Computed values

When Rb2Ag2ThS4 (space group C2/m) is calculated with r2SCAN+rVV10 shifted to the HSE06 gap, the refractive index at 589 nm normal to the ab plane is 2.31, the index of refraction along b at a wavelength of 589 nm is 2.45 and the index of refraction along a at a wavelength of 589 nm is 2.50.

When triclinic Ti6O11 (space group P-1) is calculated with r2SCAN+U shifted to the HSE06 gap, the principal index of refraction at λ = 589 nm with vibration direction 22° from c is 1.43, the refractive index at 589 nm for light polarized at 43° to b is 2.03 and the index of refraction at 34° to the a-axis for a wavelength of 589 nm is 2.26.

When monoclinic HgKPS4 (space group P21/m) is calculated with r2SCAN+rVV10 shifted to the HSE06 gap, the principal index of refraction at λ = 589 nm with vibration direction 39° from c is 2.28, the index of refraction along b at a wavelength of 589 nm is 2.38 and the index of refraction at 24° to the a-axis for a wavelength of 589 nm is 2.53.

We ran r2SCAN+U+rVV10 shifted to the HSE06 gap on RbCo2SbCl8 (space group R-3) and found that its n_o(589 nm) is 1.99 and its refractive index n_c at 589 nm is 2.01.

We ran r2SCAN+rVV10 shifted to the HSE06 gap on monoclinic C15H13BrO3S (space group P21) and found that its principal index of refraction at λ = 589 nm with vibration direction 33° from c is 1.93, its index of refraction along b at a wavelength of 589 nm is 2.02 and its index of refraction at 37° to the a-axis for a wavelength of 589 nm is 2.47.

We ran r2SCAN shifted to the HSE06 gap on monoclinic Zn2P2S7 (space group C2) and found that its index of refraction at 27° to the a-axis for a wavelength of 589 nm is 2.42, its index of refraction along b at a wavelength of 589 nm is 2.43 and its principal index of refraction at λ = 589 nm with vibration direction 11° from c is 2.48.

We ran r2SCAN shifted to the HSE06 gap on monoclinic OsNa2Rb2O6 (space group C2/m) and found that its index of refraction at 4° to the a-axis for a wavelength of 589 nm is 2.28, its refractive index at 589 nm for light polarized nearly perpendicular to the ab plane is 2.31 and its index of refraction along b at a wavelength of 589 nm is 2.35.

We ran r2SCAN shifted to the HSE06 gap on monoclinic Lu5As2O10Cl (space group C2/m) and found that its principal index of refraction at λ = 589 nm with vibration direction 3° from c is 2.03, its index of refraction along b at a wavelength of 589 nm is 2.11 and its refractive index (589 nm, nearly ⊥ bc plane) is 2.12.

We ran r2SCAN shifted to the HSE06 gap on CaMg2MnH8 (space group P-3m1) and found that its n_o(589 nm) is 2.19 and its refractive index n_c at 589 nm is 2.04.

We ran r2SCAN+U shifted to the HSE06 gap on Sr2YCoO6 (space group I4/mmm) and found that its n_o(589 nm) is 2.97 and its refractive index n_c at 589 nm is 3.35.

We ran r2SCAN+rVV10 shifted to the HSE06 gap on RaTe3 (space group P-421m) and found that its n_o(589 nm) is 3.94 and its refractive index n_c at 589 nm is 4.50.

We ran r2SCAN+rVV10 shifted to the HSE06 gap on monoclinic Pa2TlK3Se6 (space group C2/m) and found that its principal index of refraction at λ = 589 nm with vibration direction 31° from c is 2.23, its index of refraction along b at a wavelength of 589 nm is 2.44 and its index of refraction at 44° to the a-axis for a wavelength of 589 nm is 2.55.

When triclinic C16H24B2P2 (space group P-1) is calculated with r2SCAN+rVV10 shifted to the HSE06 gap, the refractive index at 589 nm for light polarized at 50° to b is 1.61, the index of refraction at 33° to the a-axis for a wavelength of 589 nm is 1.86 and the refractive index at 589 nm for light polarized at 41° to b is 1.90.

We ran r2SCAN+rVV10 shifted to the HSE06 gap on monoclinic CdKCl2F (space group P21/m) and found that its refractive index (589 nm, nearly ⊥ bc plane) is 1.67, its principal index of refraction at λ = 589 nm with vibration direction 4° from c is 1.70 and its index of refraction along b at a wavelength of 589 nm is 1.74.

We ran r2SCAN+U shifted to the HSE06 gap on monoclinic Cr2P5O15 (space group P2/c) and found that its index of refraction along b at a wavelength of 589 nm is 1.41, its index of refraction at 24° to the a-axis for a wavelength of 589 nm is 1.65 and its principal index of refraction at λ = 589 nm with vibration direction 41° from c is 1.67.

When monoclinic C16H17BrO4 (space group P21) is calculated with r2SCAN+rVV10 shifted to the HSE06 gap, the index of refraction along b at a wavelength of 589 nm is 1.65, the index of refraction at 45° to the a-axis for a wavelength of 589 nm is 1.70 and the principal index of refraction at λ = 589 nm with vibration direction 18° from c is 1.80.